compound, functional, work of separation [J/m²], shortest distance across [Å], contact potential [eV]
bct In (101)/H-phase Ti2AlN (0001) interface, r²SCAN+rVV10, 3.08, 2.83, -0.92